According to Stillinger-Weber (force field), Hg2Zn3Se3Te2 (Cm) has a volume of 26.9 Å³/atom. According to WC, ordered Ga0.25Al0.75As (R3m) (under biaxial strain of -1% in the (0001) plane) has a volume of 22.9 Å³/atom. According to rev-vdW-DF2, SnClI (Pnma) has a volume of 31.1 Å³/atom. According to MACE-MPA-0 (machine-learned potential), Ta5Al (C2/m) (at 6 GPa) has a volume of 17.2 Å³/atom.